Calculated properties

PBEsol, with HSE06's band energies predicts that SmKTe₂ (space group R3̄m, No. 166) (carriers: both) has an electrons' density-of-states mass on HSE06's bands of 1.27 mₑ, a hole mobility from full matrix elements, along the best axis of 50 cm²/(V s), a hole mobility in the basal plane, where the crystal is tetragonal, trigonal or hexagonal of 50 cm²/(V s), a hole mobility along c, where the crystal is tetragonal, trigonal or hexagonal of 18 cm²/(V s), a weighted hole mobility, the mobility times the density-of-states mass to the power 3/2 of 38 cm²/(V s) and a momentum relaxation time of holes of 12 fs.

PBEsol, with HSE06's band energies gives InKO₂ (space group P6₃/mmc, No. 194) (carriers: electrons) an electrons' density-of-states mass on HSE06's bands of 0.33 mₑ.